Computed values

Compound	Symmetry	Theory	Energy of formation [eV/atom]	experiment
α-quartz-type GaAsO4	P3121	rVV10	-1.52	formation enthalpy -240.6 kcal/mol (298 K)